Relaxed structures from a DFT study of MoOCl4 adsorbed on Mo(110) precovered with 5.3 O per nm²

They can include metastable forms and reference structures, such as a clean host or a free molecule. Learned potentials proposed many of the starting structures, and made any amorphous part.

A slab (Cl4Mo65O7), relaxed in rev-vdW-DF2 with the first 32 atoms held:
76
Lattice="10.9074 0 0 -3.6358 10.2836 0 0 0 25" pbc="T T F"
Mo 0 0 6
Mo 2.727 0 6
Mo 5.454 0 6
Mo 8.181 0 6
Mo -0.909 2.571 6
Mo 1.818 2.571 6
Mo 4.545 2.571 6
Mo 7.272 2.571 6
Mo -1.818 5.142 6
Mo 0.909 5.142 6
Mo 3.636 5.142 6
Mo 6.363 5.142 6
Mo -2.727 7.713 6
Mo 0 7.713 6
Mo 2.727 7.713 6
Mo 5.454 7.713 6
Mo 0.909 1.285 8.226
Mo 3.636 1.285 8.226
Mo 6.363 1.285 8.226
Mo 9.089 1.285 8.226
Mo 0 3.856 8.226
Mo 2.727 3.856 8.226
Mo 5.454 3.856 8.226
Mo 8.181 3.856 8.226
Mo -0.909 6.427 8.226
Mo 1.818 6.427 8.226
Mo 4.545 6.427 8.226
Mo 7.272 6.427 8.226
Mo -1.818 8.998 8.226
Mo 0.909 8.998 8.226
Mo 3.636 8.998 8.226
Mo 6.363 8.998 8.226
Mo -1.817 5.149 10.445
Mo 0.926 5.144 10.447
Mo 3.644 5.143 10.45
Mo 6.342 5.132 10.431
Mo -0.008 7.729 10.428
Mo 5.48 7.691 10.414
Mo 8.179 7.702 10.45
Mo -0.883 10.263 10.431
Mo 5.488 0.002 10.49
Mo -0.884 2.57 10.503
Mo 1.833 2.554 10.476
Mo 4.553 2.567 10.487
Mo 7.278 2.575 10.481
Mo 2.742 7.708 10.48
Mo -3.614 10.266 10.514
Mo 4.563 10.27 10.486
Mo 3.677 1.252 12.609
Mo 5.456 3.765 12.621
Mo -0.878 6.327 12.62
Mo 1.729 6.426 12.581
Mo 7.178 6.382 12.573
Mo 3.769 8.917 12.594
Mo 1.134 1.225 12.746
Mo 9.106 1.317 12.7
Mo -0.003 3.803 12.664
Mo 2.688 3.862 12.749
Mo 8.164 3.898 12.708
Mo 4.515 6.445 12.708
Mo 0.983 8.919 12.734
Mo -1.709 8.977 12.658
Mo 6.503 8.975 12.724
Mo 6.632 1.251 12.899
O 4.062 2.787 13.816
O 3.033 5.55 13.843
O 1.318 2.904 13.907
O 6.766 2.929 13.925
O 9.493 2.984 13.868
O 2.453 9.891 13.859
O 8.607 5.693 13.991
Cl 10.342 0.362 14.563
Mo 8.224 7.574 14.636
Cl 5.929 6.436 14.871
Cl -0.484 8.867 14.883
Cl 7.825 8.449 16.74
